* Mn3Sb5O9I3 [P-1]: r²SCAN+U+rVV10 net spin moment 0.0 μB per atom
* TlYS₂ [R-3m]: r²SCAN+rVV10 cell volume per atom 26 Å³/atom